WNbC2 in R-3m (on the lattice of TaNbC2) was studied in DFT (PBE), where its DOS within ~0.2 eV of EF equals 0.458 states/eV per atom.

Within SCAN, tetragonal NbFePb2O6 in #123 (-0.8% equibiaxial strain in (001)) is found to have a DOS within ~0.2 eV of EF of 0.130 states/eV per atom, a DOS spin polarization near EF of -65.61 % and a max. atomic spin moment ms of 4.038 Bohr magnetons. Experimentally, unstrained PbFe0.5Nb0.5O3 (alloy, rhombohedral perovskite, R3) has an ordered moment of 0.8 μB (polycrystal, for Fe, 77 K, neutron diffraction).